First-principles data

1. amorphous In-Zn mixed oxide with a molar In-to-Zn ratio of 1:1, O atom (bonded to 2 In and 2 Zn at 1.98 to 2.39 Å), melt-quench model no. 6, without defects: HSE06 on r2SCAN geometries (remark: such values missed their lab check; a learned potential made the glass) nuclear quadrupole coupling constant C_Q of ¹⁷O -2.11 MHz
2. MoSi₂ [#139], Pd_{Si}: r²SCAN q_Bader(Pd) -0.78 e, local magnetic moment on Pd 0 Bohr magnetons, V_rel 5.2 Å³, minimum Pd-Si distance 2.49 Å, minimum Pd-Mo distance 2.69 Å
3. amorphous Ga-Zn mixed oxide with a molar Ga-to-Zn ratio of 1:1, O atom (bonded to 1 Ga and 3 Zn; 2.54 Å from the defect) at interstitial H (charge -1; as H on metal; nearest metals Zn at 1.6 Å, Ga at 1.8 Å, Zn at 2.4 Å, Ga at 3.0 Å and Zn at 3.1 Å): HSE06 on r2SCAN geometries (remark: such values missed their lab check; a learned potential made the glass; usually not the lowest form at this charge) nuclear quadrupole coupling constant C_Q of ¹⁷O -2.27 MHz
4. amorphous In-Ga-Zn oxide (In:Ga:Zn = 5:1:6), O atom (bonded to 2 In and 1 Zn; 3.71 Å from the defect) at interstitial H (charge +1; as a hydroxyl; nearest metals Zn at 2.4 Å, Zn at 2.4 Å, In at 2.6 Å, Ga at 2.7 Å and In at 2.9 Å): r²SCAN (remark: such values missed their lab check; a learned potential made the glass) nuclear quadrupole coupling constant C_Q of ¹⁷O 3.64 MHz, EFG asymmetry parameter η 0.72
5. amorphous In-Ga-Zn oxide (In:Ga:Zn = 10:1:1), O atom (bonded to 3 In; 3.79 Å from the defect) at interstitial H (charge +1; as a hydroxyl; nearest metals In at 2.5 Å, In at 2.6 Å, In at 2.6 Å, In at 2.7 Å and In at 3.2 Å): LAK on r2SCAN geometries (remark: such values missed their lab check; a learned potential made the glass) nuclear quadrupole coupling constant C_Q of ¹⁷O 4.83 MHz
6. tetragonal TiPbO₃ [#99], Nb_{Pb}: DD-RSH-CAM emission linewidth at 300 K for electron capture by the +3 charge state 0.63 eV
7. bare AlN (101̄0) substrate, surface Al atom (bonded to 3 N, and to N of the adsorbate; level with the adsorbate-free surface's top heavy atom) beside intact adsorbed SiH3(NiPr2), areal coverage of 1.08 per square nanometer: PBEsol ΔSCF on r2SCAN+rVV10 geometries (remark: its lab check passed, but had no case like this; at best metastable, as a reacted form is lower) binding energy offset of the aluminum 2p3/2 photoemission peak from the substrate's own peak 0.50 eV
8. gas-phase reaction Hf(MeCp)2(CH3)2 + SiH(NH2)3 → HfH(MeCp)(CH3)2 + Si(NH2)3(cyclo[C(CH3)CHCHCHCH]), second reactant: a molecular model of a hydride on nitride; surface modeled: silicon nitride: r2SCAN-D4//ωB97X-D3(BJ) (remark: not checked against measurements) reaction enthalpy ΔHr (298 K) 185.5 kJ/mol
9. Si(111) with each topmost Si atom capped by a single OH group, band of the Si-O stretch of OH bonded to Si (5 modes per cell) at the reacting site before the step O-H* + SiMe3(NMe2) → O-SiMe3* + HNMe2, 1.2 nm² supercell: rev-vdW-DF2 (remark: an idealized termination) intensity-weighted mean harmonic frequency 798 1/cm
10. Zn₄SeS₃ [#215], Alᵢ, alloy with ordered site occupancies: HSE nearest-neighbour Al–S distance, charge state +3 2.25 Å, nearest-neighbour Al–S distance, charge state -1 2.22 Å
11. alpha-quartz SiO2 [P3221], Al on Si's site next to interstitial Li, charge -1, spin 1/2, about C1 symmetry: r2SCAN on HSE06 geometries (remark: this charge is never the stable one) N↑ − N↓ summed over all Al atoms 0.00 electrons, N↑ − N↓ summed over all Li atoms 0.01 electrons, N↑ − N↓ summed over all O atoms 0.47 electrons, N↑ − N↓ summed over all Si atoms 0.52 electrons
12. HF-driven Si-O bond rupture in SiF-O at a corner of the triangular prism Si₆O₉, along the edge between its two triangles, with H on the other corners, in water (cluster model of SiO₂), 3 added explicit waters, c(etchant) = 1 mol/L, along the associative path: ωB97M-V/C-PCM//B3LYP-D4 (remark: this method missed its lab check; the change with temperature is unreliable) log10 of the reaction rate per bond in 1/s from the Eyring equation at 80 °C with 1 M etchant 1.6
13. InP(110) slab, initially bare, with Br surface coverage of 10.9 atoms per square nanometre, removal of one surface atom as InBr3(g), surface unit cell of 1.47 nm²: RPBE//r2SCAN+rVV10 (remark: not checked against measurements; a rebuilt layer, which a real surface needn't reach; an upper bound) energy cost of removal at the easiest site found, with any ligands abstracted from the surface 0.67 eV
14. the sublimation Hg2(S2CNEt2)4(s) → Hg2(S2CNEt2)4(g), molecular crystal, space group P21/c, 2 formula units per primitive cell: PBE0-D4//rev-vdW-DF2 (remark: the same calculation in rev-vdW-DF2 missed its lab check on differences between like compounds) static sublimation energy without vibrational contributions 228.4 kJ/mol, enthalpy of sublimation at 298 K, estimated as the static sublimation energy minus 2RT 223.4 kJ/mol, DFT-D4 dispersion term in the electronic sublimation energy 228.8 kJ/mol
15. amorphous InGaZnO_x (In/Ga/Zn molar ratio 4/1/1), O atom (bonded to 3 In and 1 Zn; 3.64 Å from the defect) at an O vacancy (charge +2; the missing O was bonded to 4 In; nearest metals In at 2.2 Å, In at 2.5 Å, In at 2.5 Å, In at 2.6 Å and In at 3.1 Å): r²SCAN (remark: not checked against measurements; a learned potential made the glass; without the cell's charged background, about 0.2 eV higher per unit of positive charge; with the core hole its sign may differ) initial-state ΔBE(O 1s) vs. the O mean in the defect-free film 0.20 eV, initial-state O 1s core-level shift (CLS) from the same atom's binding energy in the pristine structure 0.29 eV
16. Ni in place of one Mo atom 0.7 Å below the Mo(111) surface: rev-vdW-DF2 (remark: this method missed its lab check on pure metals) substitutional defect formation energy E_f (μ_Ni from ferromagnetic bulk Ni, μ_Mo from bulk Mo) -0.05 eV, ΔE_seg (this site minus the equivalent site at 5.2 Å depth) -1.05 eV
17. bare θ-TaN(0001), ending in Ta, O atom (in CH2O; bonded to H and C, and to Ta of the surface) of reacted HCOOH (split into CH2O (on Ta) and O (on Ta)), areal coverage of 1.12 per square nanometer: PBEsol ΔSCF on r2SCAN+rVV10 geometries (remark: its lab check passed, but had no case like this; the surface is metastable, as it has a lower form; other products may be lower) O 1s binding energy (referenced to the Fermi level, calibrated to one measured line) 532.78 eV
18. hydroxylated monoclinic HfO2(-111), with 2.3 terminal OH and 2.3 bridging OH per nm², band of the Si-O stretch of O bonded to two Hf and Si (one mode per cell) at the reacting site after the step O-H* + SiMe3(NMe2) → O-SiMe3* + HNMe2, 1.3 nm² cell: GGA-PBEsol (remark: not checked against measurements; the product may have lower forms) IR intensity per cell with the field normal to the surface 200 km/mol
19. single Cr atom adsorbed at the B step edge (triangular microfacet) of Ir(111): transition-state theory on RPBE with r2SCAN+rVV10's prefactor (remark: the same calculation in r2SCAN+rVV10 missed its lab check on barriers) hop-over (roll-over) step-descent rate per path at 25 °C 7.5e+06 s⁻¹, hop-over (roll-over) step-descent rate per path at 100 °C 9.4e+07 s⁻¹, hop-over (roll-over) step-descent rate per path at 250 °C 1.7e+09 s⁻¹, hop-over (roll-over) step-descent rate per path at 400 °C 8.3e+09 s⁻¹
20. α-Al₂O₃, N_{O}-Ca_{Al} complex, charge state -1, total spin 1/2, approximate point group C1: DD-PBE0 on HSE06 geometries N↑ − N↓ summed over all Al atoms 0.00 electrons, N↑ − N↓ summed over all Ca atoms 0.03 electrons, N↑ − N↓ summed over all N atoms 0.86 electrons, N↑ − N↓ summed over all O atoms 0.11 electrons
21. reaction Ru(CH2CHCHCH2)(PhEt)* → Ru(CH2CHCCH2)(PhEt)* + H* on Ru(10-15) precovered with 5.9 NH per nm², 1.69 nm² cell, PhEt: ethylbenzene: RPBE//rev-vdW-DF2 (remark: the layer rearranges into a higher form than its reference, and a lower one may exist; the search may have missed a lower arrangement of the layer; the reactant is unbound in this method, so this means little) activation energy from the adsorbed reactant 1.75 eV
22. the gas-phase dissociative electron attachment e⁻ + MnCp(CO)2(CNMe) → Mn(CO)2(CNMe)⁻ + Cp, CNMe: methyl isocyanide: r2SCAN-D4//ωB97X-D3(BJ) (remark: not checked against measurements; the double hybrid and the other functionals disagree) 0 K thermochemical threshold energy 3.34 eV
23. W(110) with O occupying threefold hollows at half-monolayer coverage, (2×1), band of the symmetric W-N stretch of N bonded to two C and two W (mixed with the torsion of CH3 bonded to N; one mode per cell) at the reacting site after the step SiMe3(NMe2) → SiMe3* + NMe2*, 1.1 nm² supercell: rev-vdW-DF2 (remark: not checked against measurements; the product may have lower forms) IR intensity per cell with the field normal to the surface 0.4 km/mol
24. Zn₇MgSe₈ [#216], Cu_{Mg}, alloy with ordered site occupancies: r²SCAN nearest-neighbour Cu–Se distance, charge state 0 2.41 Å, copper displacement from the lattice site in the 0 charge state 0.03 Å, nearest-neighbour Cu–Se distance, charge state -1 2.40 Å, copper displacement from the lattice site in the -1 charge state 0.01 Å